DFT results

K$_{3}$PtI (space group No. 187) by r2SCAN+rVV10 => bulk modulus K 16 GPa
La4AsO2 (space group C2/m) by r2SCAN+rVV10 => largest atomic magnetic moment 0.08 μB, spontaneous magnetization 0.02 T, absolute spin polarisation at the Fermi level 9 %
RbLi₆Ni₂N₃ (space group R3̄m, No. 166) by r²SCAN => formation energy per atom -0.3 eV atom⁻¹
Y$_{2}$Mn$_{3}$Ga (space group No. 166), (10$\bar{1}$1) surface by r²SCAN => vacuum work function 2.9 eV
GeRuTeO$_{7}$ (space group No. 14) by r2SCAN+rVV10 => volumetric mass density 6.66 g/cm3, cohesion energy 4.62 eV atom⁻¹
ScNbF7 (space group Imma) by HSE06+D3 (remark: the magnetic order is undecided) => magnetization M 0.0 μ_B/atom
Mn$_{2}$PtO$_{6}$ (space group No. 136) by r²SCAN => mean atomic volume 10 Å³ per atom
NaRaP (space group No. 194) by the relaxation of a second structure type (r2SCAN) => calculated Kohn–Sham gap change on transformation to the half-Heusler phase -0.21 eV, ΔV/V$_{initial}$ (initial phase → half-Heusler) 15.2 %
Co$_{7}$Pd (space group No. 225), double counting: fixed, bands: r2scan, kelvin: 600 by r2SCAN+DMFT at 600 K with a fixed double counting, paramagnetic => band gap of the paramagnetic state from DMFT 0.0 eV, largest screened local moment along one axis from paramagnetic DMFT 0.73 μB, largest unscreened (instantaneous) local moment along one axis within DMFT 1.60 μB
anticotunnite Cs$_{2}$Se by r²SCAN => volumetric mass density 4.26 g/cm3, decomposition energy ΔE$_{d}$ (compound minus competing phases) -170 meV per atom, cohesion energy 2.58 eV atom⁻¹ [lab value: Cs2Se (phase not stated): density = 4.39 g/cm³ (pycnometric), cohesive energy = 2.85 eV per atom (heats of formation)]
Cr$_{2}$Mn$_{4}$GeSiC$_{2}$ (space group No. 38) by r²SCAN => bulk modulus K 138 GPa
CuCdO$_{2}$ (space group No. 67) by r2SCAN+U => mean atomic volume 12 Å³ per atom
Ca$_{2}$Fe$_{2}$TaN$_{5}$ (space group No. 4) by r²SCAN => volumetric mass density 5.26 g/cm3, decomposition energy ΔE$_{d}$ (compound minus competing phases) 48 meV per atom, cohesion energy 5.44 eV atom⁻¹
MnFeIr (space group No. 44) by r²SCAN => formation energy per atom -0.2 eV atom⁻¹
CrB2 (space group I41/amd) by r²SCAN => magnetization M 0.7 μ_B/atom
PdAl$_{2}$O$_{4}$ (space group No. 14) by r²SCAN => formation energy per atom -2.4 eV atom⁻¹
VPdAu$_{3}$ (space group No. 8) by r²SCAN => largest atomic magnetic moment 2.18 μB, spontaneous magnetization 0.00 T, absolute spin polarisation at the Fermi level 0.00 %, energy of the lowest non-ferromagnetic order relative to the ferromagnetic state -113 meV per magnetic atom
NaCa$_{6}$Ni$_{3}$O$_{12}$ (space group No. 5) by r2SCAN+U => bulk modulus K 129 GPa
BaPt$_{5}$In$_{2}$ (space group No. 38) by r²SCAN => magnetization M 0.0 μ_B/atom
Co$_{6}$Ir (space group No. 148) by r²SCAN => largest atomic magnetic moment 2.01 μB, spontaneous magnetization 1.77 T, absolute spin polarisation at the Fermi level 62 %, energy of the lowest non-ferromagnetic order relative to the ferromagnetic state 202 meV per magnetic atom
AlPO$_{4}$ (space group No. 14) by r²SCAN => bulk modulus K 13 GPa [lab value: AlPO4 (berlinite, P3121): bulk modulus = 36 GPa (single crystal, isothermal, pressure derivative assumed 4, static compression)]
Ni$_{2}$Pd$_{2}$Au (space group No. 164) by r²SCAN => shear modulus 58 GPa, modulus of elasticity in tension 156 GPa
NbCo$_{3}$P$_{2}$ (space group No. 38) by GGA-PBEsol => largest atomic magnetic moment 0.92 μB, spontaneous magnetization 0.21 T, absolute spin polarisation at the Fermi level 18 %
Y$_{2}$ZrGeTe$_{6}$ (space group No. 3) by r2SCAN+rVV10 => magnetization M 0.0 μ_B/atom
Cs$_{3}$BaSrAu$_{4}$Bi (space group No. 160) by r2SCAN+rVV10 => formation energy per atom -0.6 eV atom⁻¹
VRhGa$_{2}$ (space group No. 164) by r²SCAN => mean atomic volume 15 Å³ per atom
Na$_{3}$Cd$_{4}$SbS$_{8}$ (space group No. 215) by r2SCAN+rVV10 => calculated E$_{gap}$ 1.0 eV
MgAlH$_{5}$ (space group No. 14) by r2SCANh (remark: the crystal is unstable) => H$_{2}$ release energy 0.12 eV per molecule
InTi$_{3}$N$_{5}$ (space group No. 8) by r²SCAN => formation energy per atom -1.2 eV atom⁻¹
Mn$_{2}$Au$_{2}$O$_{5}$ (space group No. 12) by r2SCAN+U => largest atomic magnetic moment 2.51 μB, spontaneous magnetization 0.00 T, absolute spin polarisation at the Fermi level 0.00 %, energy of the lowest non-ferromagnetic order relative to the ferromagnetic state -57 meV per magnetic atom
α-B by r²SCAN => volumetric mass density 2.48 g/cm3, decomposition energy ΔE$_{d}$ (compound minus competing phases) 0 meV per atom, cohesion energy 6.19 eV atom⁻¹ [lab value: B (phase not stated): cohesive energy = 560 kJ/mol, or 5.8 eV per atom (atomisation enthalpy at 298 K); B (β, R-3m): density = 2.3 g/cm³]
La$_{3}$O$_{4}$ (space group No. 166) by r²SCAN => magnetization M 0.0 μ_B/atom